Calculated properties

LAK on r²SCAN geometries run on a-InGaZnO4 model prepared by cooling at 270 K/ps, Zn atom (bonded to 4 O; 1.78 Å from the defect) at an O vacancy holding one H (charge +1; as H on metal; the missing O was bonded to 1 In and 2 Zn; nearest metals Zn at 1.8 Å, In at 2.2 Å, Zn at 2.3 Å, In at 2.8 Å and Ga at 3.1 Å) (remark: such values missed their lab check; a learned potential made the glass; includes a lasting rearrangement of the glass) finished: nuclear quadrupole coupling constant C_Q of ⁶⁷Zn = -20.3 MHz
LAK on r²SCAN geometries run on amorphous In-Ga-Zn-O (In:Ga:Zn = 1:3:6), Zn atom (bonded to 4 O; 3.62 Å from the defect) (the higher in coupling of 2 such) at interstitial H (charge +1; as a hydroxyl; nearest metals Zn at 2.2 Å, Zn at 2.4 Å, Zn at 2.4 Å, Ga at 2.6 Å and Zn at 2.8 Å) (remark: such values missed their lab check; a learned potential made the glass; includes a lasting rearrangement of the glass) finished: nuclear quadrupole coupling constant C_Q of ⁶⁷Zn = 32.0 MHz
DFT (r2SCAN) run on amorphous In-Zn oxide (In:Zn = 1:3), Zn atom (bonded to 4 O; to 5 O without the defect; 3.64 Å from the defect) at interstitial H (charge -1; as a hydroxyl; nearest metals Zn at 2.3 Å, Zn at 2.4 Å, In at 2.7 Å, Zn at 2.7 Å and Zn at 2.8 Å) (remark: such values missed their lab check; a learned potential made the glass; it may ionize in a larger cell; metals trap two of the electrons, and in HSE06 such forms are almost never as stable as charge +1) finished: nuclear quadrupole coupling constant C_Q of ⁶⁷Zn = -20.6 MHz, ηQ = 0.50